First-principles data

Sn2Co3Sc2 (space group Cm) by PBEsol -> volume 16 Å³ per atom
zinc-blende HgSe (space group F-43m), Cr substituting for Hg, 1 in 16 by r²SCAN+rVV10 -> net spin moment of the cell 3.926 μB, largest spin moment on one atom 3.528 μB
Pb4Sn2S3Se3 (space group P1), Tl substituting for Pb (site 4 of 4), 1 in 8 by LDA -> calculated gap between filled and empty levels 0.000 eV
Ti2HgCl4 (space group C2/m) by r²SCAN+D3(BJ) -> lattice constant a 18.17 Å, lattice constant b 3.222 Å, lattice constant c 5.829 Å, β of the conventional cell 92.56 °
NiMnSrAs2 (space group I-4m2) by r2SCAN -> magnetic moment 0.6 μB per atom
Mo3Nb2Si10 (space group Fmmm) by PET-OMat-S (machine-learned potential) -> formation energy -0.5 eV per atom
(110) GaRu2V2 surface (space group Cmcm), film thickness 5.9 Å by HSE06 -> density of states within about 0.2 eV of the Fermi level 0.495 states/eV per atom
(010) CdMgSSe surface (space group Cm), film thickness 8.3 Å by r²SCAN+D4 -> electron affinity 3.6 eV
MnCo5Zn2 (space group I4/mmm), (100) surface, 10.0 Å film by HSE06 -> calculated band gap 0.0 eV
VW5N6 (space group P-6m2), neutral W vacancy (site 2 of 3), 48-atom cell, from the pure elements by r2SCAN (remark: doubtful) -> formation energy -2.9 eV
Ga3In4ScN8 (space group Cm), Zn_{In} defect (site 2 of 4), 1 of 8 replaced by r2SCAN -> lattice constant a 12.34 Å, lattice constant b 3.366 Å, lattice constant c 11.80 Å, mean distance from the doped site to its 4 nearest neighbours 2.031 Å, change in volume per atom -1.711 %
VTi2WC4 (space group R-3m), Fe_{W} defect, 1 of 4 replaced by HSE06 -> density of states within about 0.4 eV of the Fermi level 0.232 states/eV per atom
BiLa4As2Te (space group P2/m), neutral V_{Bi} defect, 32-site supercell, all Δμ = 0 relative to the elemental phases by HSE06 (remark: doubtful: it includes the strain energy of another functional's geometry) -> formation energy 3.1 eV
VNb3Ta4C8 (space group P2/m), neutral C_{i} defect, 32-atom supercell by HSE06 -> density of states within about 0.4 eV of the Fermi level 0.281 states/eV per atom
Ga4PAs2Sb (space group Pm) by HSE12s -> calculated widest gap near the Fermi level 0.743 eV, calculated gap between filled and empty levels 0.743 eV
KInO2 (space group R-3m), neutral Li interstitial, 28-atom cell, from the pure elements by optB86b-vdW (remark: doubtful: it includes the strain energy of another functional's geometry) -> formation energy 1.2 eV
zircon-type VLuO4 (space group I41/amd), Au_{V} defect, 1 of 8 replaced by PBEsol (remark: doubtful: two programs disagree under PBEsol) -> substitution energy 11.8 eV
GeAs2 (space group Pbam) by r²SCAN+D3(BJ)-ATM -> volume 24 Å³ per atom
Zn6CuIr (space group Pmm2), neutral Ir_{Zn} defect (site 3 of 4), 32-atom supercell by r2SCAN -> mean outward shift of the defect site's first shell of neighbours -0.007 Å, largest shift of a host atom 0.098 Å
IrBa3O6 (space group C2/m) by sX-LDA -> calculated band gap 1.4 eV
(10-10) IrRu5 surface (space group P-62m), film thickness 8.1 Å by HSE06 (remark: doubtful: it includes the strain energy of another functional's geometry) -> surface energy 3.9 J/m²
Sn2Hg3Cs2S8 (space group P-1) by PBEsol -> bulk modulus 16 GPa
ZnKB3O6 (space group P-1), neutral V_{O} defect (site 6 of 6), 44-site supercell, all Δμ = 0 relative to the elemental phases by LDA (remark: doubtful: it includes the strain energy of another functional's geometry) -> formation energy 6.5 eV
Zn2Ag2Ca (space group I4/mmm) by PBEsol -> calculated band gap 0.0 eV
RhZrAs (space group P31m), neutral V_{As} defect (next to 3 Rh and 6 Zr), 27-atom supercell by r2SCAN -> mean outward shift of the defect site's first shell of neighbours -0.086 Å, largest shift of a host atom 0.226 Å
Zn9Mg2Ca (space group C2/m), neutral V_{Zn} defect (site 2 of 3), 36-site supercell, all Δμ = 0 relative to the elemental phases by BEEF-vdW (remark: doubtful: it includes the strain energy of another functional's geometry) -> formation energy 0.2 eV
(110) Al2RhNb surface (space group P4/mmm), film thickness 6.2 Å by PBEsol -> work function 4.4 eV
Li2MnTeO6 (space group C2), (100) surface, 4.7 Å film by HSE06 -> magnetic moment 0.3 μB per atom
InZnScY (space group F-43m), neutral V_{In} defect, 32-site supercell, all Δμ = 0 relative to the elemental phases by PET-OMat-S (machine-learned potential) -> formation energy 1.7 eV
AlBaGe (space group P63/mmc), neutral Ba_{i} defect, 48-site supercell, all Δμ = 0 relative to the elemental phases by PET-OMAD-S (machine-learned potential) -> formation energy 2.0 eV
Al2Cu2NiRhHf2 (space group P-4m2), neutral Hf_{Rh} defect, 32-site supercell, all Δμ = 0 relative to the elemental phases by HSE06 (remark: doubtful: it includes the strain energy of another functional's geometry) -> formation energy 4.7 eV
Sr2Pd2Ga (space group Immm) by r2SCAN -> density of states within about 0.2 eV of the Fermi level 0.459 states/eV per atom